DFT results

DFT (LDA) run on rhombohedral Ir2Se3 (R-3m, No. 166) (remark: doubtful: it includes the strain energy of another functional's geometry) finished: formation energy = 0.06 eV/atom